First-principles data

LDA gives cubic NaCaP (No. 216) a CBM effective mass of 0.69 m₀.
r2SCAN predicts that the Li_Sb defect in A7 elemental antimony (substitution level 1/32) has a substitution energy of -0.2 eV.
r2SCAN-L gives a neutral Sb-on-P antisite in In6P2As3Sb (P2/m) (24-atom cell) a density of states within about 0.4 eV of the Fermi energy of 0.457 states/eV per atom.
r2SCAN+SOC gives the Se_N defect in Z phase (NbCrN) (substitution level 1/8) a density of states within about 0.4 eV of the Fermi energy of 0.412 states/eV per atom.
r2SCAN predicts that trigonal TiTa₂V₃C₃ (No. 156) has an a-axis length of 2.992 Å and a c lattice constant of 14.16 Å.
PET-OMat-S (machine-learned potential) gives a neutral N vacancy (next to 2 Al and 2 Ga) in GaAl3N4 (P-4m2) (32-atom cell, from the pure elements) a formation enthalpy of 3.4 eV.
revTPSS predicts that a neutral Mn vacancy (next to 4 Br and 2 S) in MnBiS2Br (C2/m) (30-atom cell, from the pure elements) (remark: not the ground state; doubtful: it includes the strain energy of another functional's geometry) has a formation enthalpy of 1.7 eV.
r2SCAN gives Se substituting for P in IrPTe (Pca21) (1 in 8) a substitution energy of 1.3 eV.
r2SCAN gives La2RuSi (R3m) an a-axis length of 4.216 Å, a c lattice constant of 23.34 Å, a density of 5.644 g/cm³, a mean NN distance of 2.761 Å and a minimum distance between any two atoms of 2.434 Å.
HSE06 gives the (10-10) surface of K2MnGeF6 (R-3) (7.0 Å film) a maximum atom-resolved spin moment of 4.245 μ_B.
r2SCAN+rVV10 gives the Pb_As defect in cubic Cs₂RbAsF₆ (No. 225) (substitution level 1/4) a net spin magnetic moment per cell of 1 μ_B and a maximum atom-resolved spin moment of 0.234 μ_B.
HSE06 predicts that the cubic ZrNbMn₂ (1 1 0) surface (No. 225) (6.5 Å thick) has an E_vac − E_F of 4.1 eV.